Task: estimate the r²SCAN with HSE06 band edges result for the point defect V_{P} in orthorhombic ZnCaSrP₂ (Cmc2₁) (4a site at x = 0, y = 0.42, z = 0.8, growth conditions giving the lowest defect formation energy) (remark: further charges may be stable).
Answer: E_form at the VBM (q = +3) 0.45 eV, E_form at the VBM (q = +2) 0.37 eV and E_form at the VBM (q = +1) 0.52 eV

Task: estimate the r²SCAN+rVV10 with HSE06 band edges result for the point defect V_{In} in tetragonal In₂Ba₄Te₂Se₅ (P4/mbm) (growth conditions most conducive to defect formation).
Answer: E_form at the VBM (q = +3) 0.74 eV, E_form at the VBM (q = +2) 0.98 eV, E_form at the VBM (q = +1) 0.98 eV, E_form at the VBM (q = 0) 2.01 eV, E_form at the VBM (q = -1) 2.65 eV and E_form at the VBM (q = -2) 3.93 eV

Q: What does r²SCAN with HSE06 band edges give for the point defect Liᵢ in cubic PoO₂ (polonium dioxide) (Fm3̄m) (growth conditions most conducive to defect formation)?
A: The E_form at the VBM (q = +1) is -0.43 eV and the E_form at the VBM (q = 0) is 2.15 eV.

Task: estimate the r²SCAN+rVV10 with HSE06 band edges result for the point defect Sb_{Se} in monoclinic Sr₂Si₂Se₅ (P2₁/c) (4e site, x = 0.09, y = 0.08, z = 0.94, in the growth limit that most favours the defect).
Answer: E_form at the VBM (q = +1) 0.30 eV, E_form at the VBM (q = 0) 1.37 eV and E_form at the VBM (q = -1) 2.65 eV